Calculated properties

At the HSE level, the B_Al–N_i center in wurtzite AlN (charge +2, spin 1/2, about Cs symmetry, nucleus: N with 1 B at 1.47 Å and 3 Al at 1.91 to 2.05 Å, 2.38 Å from the atom with the most spin, mean of 2 alike) shows an integrated p spin density inside the atomic PAW sphere of 0.020 electrons. According to HSE, the C_Si–S_O center in alpha-quartz SiO2 (#154) (charge -1, spin 1/2, about C1 symmetry, nucleus: O with 1 C at 1.36 Å and 1 Si at 1.63 Å, 1.36 Å from the atom with the most spin) (remark: a lower, rearranged state exists) has an integrated p spin density inside the atomic PAW sphere of 0.065 electrons.